Formula, Space group, Case, Functional, Remark, Energy difference ΔE with respect to the C2/m arrangement having 33% dissimilar-atom pairs [meV per atom]
monoclinic Hf8C3N3, "C2/m, no. 12", ordered C2/m structure with 67% unlike-atom pairs, MS2, doubtful: it includes the strain energy of another functional's geometry, -12.05
monoclinic HfMo2N3, "C2/m, no. 12", ordered C2/m structure with 50% unlike-atom pairs, DFT (PBE), doubtful: it includes the strain energy of another functional's geometry, -38.41
monoclinic Ta2Nb5C7, "C2/m, no. 12", ordered C2/m structure with 38% unlike-atom pairs, PET-OMat-S (machine-learned potential), -, -1.247